Calculated properties

DFT (r2SCAN) run on Ni2Pd2SiSn in P4mm finished: mean Bader charge (Ni) = -0.26 e, mean Bader charge (Pd) = -0.36 e, mean Bader charge (Sn) = 0.51 e, mean Bader charge (Si) = 0.73 e
DFT (r2SCAN) run on LaPd4Sb2 in P42/mnm finished: mean Bader charge (La) = 1.56 e, mean Bader charge (Pd) = -0.35 e, mean Bader charge (Sb) = -0.08 e
DFT (r2SCAN) run on AuBaGa2Ni in P4/nmm finished: mean Bader charge (Ba) = 1.28 e, mean Bader charge (Ni) = -0.45 e, mean Bader charge (Au) = -1.13 e, mean Bader charge (Ga) = 0.15 e
DFT (r2SCAN) run on ScAu3 in Pmmn finished: mean Bader charge (Sc) = 1.73 e, mean Bader charge (Au) = -0.58 e
r2SCAN+rVV10 run on C12H24MnN10O10 in P-1 finished: mean Bader charge (Mn) = 1.61 e, mean Bader charge (C) = 0.91 e, mean Bader charge (O) = -1.27 e, mean Bader charge (N) = -0.84 e, mean Bader charge (H) = 0.36 e
DFT (r2SCAN) run on As2Ga2Mg in P2/m finished: mean Bader charge (Mg) = 1.64 e, mean Bader charge (Ga) = 0.54 e, mean Bader charge (As) = -1.35 e
DFT (r2SCAN) run on LaIr2AlB in Cmcm finished: mean Bader charge (La) = 1.64 e, mean Bader charge (Ir) = -1.84 e, mean Bader charge (Al) = 1.93 e, mean Bader charge (B) = 0.12 e
r2SCAN+rVV10 run on Cs2Se4TlV in I-42m finished: mean Bader charge (Cs) = 0.79 e, mean Bader charge (Tl) = 0.52 e, mean Bader charge (V) = 1.44 e, mean Bader charge (Se) = -0.88 e
r2SCAN+U+rVV10 run on WCl4 (tungsten(IV) chloride) in P-1 finished: mean Bader charge (W) = 2.11 e, mean Bader charge (Cl) = -0.53 e
DFT (r2SCAN) run on La2MgP4Pd3 in P-4m2 finished: mean Bader charge (La) = 1.64 e, mean Bader charge (Mg) = 1.62 e, mean Bader charge (Pd) = -0.43 e, mean Bader charge (P) = -0.90 e
DFT (r2SCAN) run on NiPdZr in C2/m finished: mean Bader charge (Zr) = 1.60 e, mean Bader charge (Ni) = -0.70 e, mean Bader charge (Pd) = -0.91 e
DFT (r2SCAN) run on Ca2WO5 in C2 finished: mean Bader charge (Ca) = 1.61 e, mean Bader charge (W) = 3.08 e, mean Bader charge (O) = -1.26 e
DFT (r2SCAN) run on CSbY2 in P63/mmc finished: mean Bader charge (Y) = 1.75 e, mean Bader charge (C) = -2.31 e, mean Bader charge (Sb) = -1.19 e
r2SCAN+rVV10 run on BiSb in P2/m finished: mean Bader charge (Bi) = 0.14 e, mean Bader charge (Sb) = -0.14 e
DFT (r2SCAN) run on MnPd4Au2 in P1 finished: mean Bader charge (Mn) = 0.99 e, mean Bader charge (Pd) = -0.13 e, mean Bader charge (Au) = -0.24 e
DFT (r2SCAN) run on Yb2CuGe6 in Amm2 finished: mean Bader charge (Yb) = 1.41 e, mean Bader charge (Cu) = -0.36 e, mean Bader charge (Ge) = -0.41 e